the gas-phase dissociative ionization e⁻ + In(CH2SiMe3)Cl2 → InCl2⁺ + CH2SiMe3 + 2 e⁻
functional: B2GP-PLYP-D3(BJ)//ωB97X-D3(BJ)
remark: not checked against measurements
thermochemical threshold at 0 K: 10.91 eV